First-principles data

r²SCAN+rVV10 gives the band of the O-H stretch of weakly hydrogen-bonded OH bonded to Si (the highest in wavenumber of 3 such; one mode per cell) at the reacting site after the step Hf-O-H* + HfCl4 → Hf-O-HfCl3* + HCl (earlier: HfCl4 binds at O-H and loses Cl as HCl, then H2O replaces the grafted group's Cl with OH, releasing HCl (three times)) on α-cristobalite SiO2(101) with 4.9 single silanols per nm² (1.6 nm² cell) (remark: the product may have lower forms) a mean bond distance of the stretching bonds of 0.966 Å, a Cartesian interatomic force constant along the bond of 48.2 eV/Å² and a H···O hydrogen bond distance of 2.58 Å.